Computed values

| Crystal | Symmetry | observed | Theory | Remark | Mass density [g/cm3] |
|---|---|---|---|---|---|
| CeMn2Ge2 | I4/mmm | - | r2SCAN | - | 6.90 |
| Ba2PbUO6 | Fm-3m | - | r2SCAN | - | 7.53 |
| AgBiSnTe3 | P21/m | - | r2SCAN+rVV10 | - | 7.35 |
| UPt2Si2 | C2/m | - | r2SCAN | - | 13 |
| Ca2TaVO6 | P21/c | - | r2SCAN+U | - | 5.81 |
| Au4SnP10 | R3m | - | r2SCAN | - | 6.88 |
| SrInGaF6 | P312 | - | r2SCAN | elastically unstable | 3.91 |
| Hg3SiS2F6 | P-3m1 | Hg3SiS2F6 (α, orthorhombic): density = 6.57 g/cm³ (experimental density) | r2SCAN+rVV10 | elastically unstable | 6.59 |